Task: estimate the r2SCAN+rVV10 result for cubic perovskite CsF3Pb.
Answer: E_form -2.73 eV per atom

Task: estimate the r2SCAN+rVV10 result for Bi2Sr3 in P-3m1, #164.
Answer: E_form -1.09 eV per atom

Task: estimate the r2SCAN result for Nb4O13Pb3 in R3m, #160.
Answer: E_form -2.48 eV per atom

Q: What does r2SCAN give for Na5InO4 in P-42m?
A: The E_form is -1.36 eV per atom.